cobalt at the (11-24)[1-100] symmetric tilt grain boundary in hcp ruthenium, solute coverage of one atom per 0.65 nm² by RPBE (remark: the same calculation in r2SCAN missed its lab check) → segregation energy at the most stable site, relative to a substitutional site in bulk Ru (negative = favorable segregation) -0.31 eV